Simulation summary

* amorphous SiO2 with a free OH density of 1.4 nm⁻², etch step (*O)3Si(OH) + HF(g) → (*O)3SiF + H2O(g) (HF replacing OH), at the Si that starts bonded to O at 1.62, O at 1.64, O at 1.64 and O at 1.66 Å, whose 1.62 Å bond breaks, 1.45 nm² cell: HSE06-D3(BJ)//r2SCAN+rVV10 (remark: not checked against measurements; one patch of a glass that a learned potential made; one site of one small amorphous model; the surface is metastable, as it has a lower form) pre-reaction adsorption energy (negative = favorable) -0.37 eV
* gas-phase dissociative electron attachment e⁻ + MgH(NHMe) → Mg(NHMe)⁻ + H: B2GP-PLYP-D3(BJ)//ωB97X-D3(BJ) (remark: not checked against measurements) thermochemical onset at 0 K 1.88 eV